DFT results

formula  system  method  remark  smallest bond length d(W–H) [Å]  length of the longest tungsten–hydrogen bond [Å]  minimum W–W bond length [Å]  maximum W–W bond length [Å]  d(W–C_ads) [Å]  d(W–Hf_ads) [Å]
bare W(110)  surface W atom (bonded to 2 H and 10 W, and to C and Hf of the adsorbate; 0.1 Å above the adsorbate-free surface's top heavy atom) beside reacted HfCp2Cl2 (split into C10H9ClHf (on W), H (on W) and Cl (on W)), coverage 0.88 per nm²  r²SCAN+rVV10  other products may be lower  2.16  2.17  2.72  3.25  2.65  3.32